compound; symmetry; method; formation enthalpy [eV per atom]; measured
Mg6Sn2Si; Immm; r2SCAN; -0.23; -
tetragonal silver iodide; P4/nmm; r2SCAN+rVV10; -0.27; AgI (iodargyrite, P63mc): formation enthalpy -14.91 kcal/mol (298 K)